HSE06 gives the point defect v_Ga in MgGa2SiAs4 [I-42m] (remark: further charges may be stable) a (3+/1+) CTL above the VBM of 0.13 eV, a (3+/1+) CTL below the CBM of 1.42 eV, a (1+/2−) CTL above the VBM of 0.85 eV, a (1+/2−) CTL below the CBM of 0.70 eV, a (2−/3−) CTL above the VBM of 1.13 eV and a (2−/3−) CTL below the CBM of 0.42 eV. HSE06 predicts that the point defect v_Ag in Ag2InAlTe4 [I-4] (2c site (0, 0.5, 0.25)) has a (0/1−) CTL above the VBM of 0.05 eV and a (0/1−) CTL below the CBM of 1.48 eV. r2SCAN with HSE06 band edges gives the point defect Cr_Ge in Ge (remark: further charges may be stable) a (0/1−) CTL above the VBM of 0.31 eV and a (0/1−) CTL below the CBM of 0.46 eV. When Ge (Fd-3m) is measured, the defect level above the valence band is 0.12 eV (for Cr, 300 K, acceptor). r2SCAN with HSE06 band edges predicts that Fe on Hf's site in Hf3ZrO8 [P1] (site 1a at 0.53 0.5 0.94) has a (2−/3−) CTL above the VBM of 5.30 eV, a (2−/3−) CTL below the CBM of 0.48 eV, a (3−/4−) CTL above the VBM of 5.48 eV and a (3−/4−) CTL below the CBM of 0.30 eV.